With r2SCAN molecular dynamics, we obtain for the recoil ejection of N from the surface of GaN(0001) partially F-terminated, 3 F to every 4 top-layer Ga (kick along the outward normal to the N atom, which has 4 N-Ga bonds to the surface and lies 2.34 Å below the highest atom, 1.05 nm² cell at 0 K, one trajectory after a recoil of 11.44 eV) a rise of the N (at 56.39 fs) of 3.57 Å and a rise of the N (at 71.01 fs) of 4.03 Å.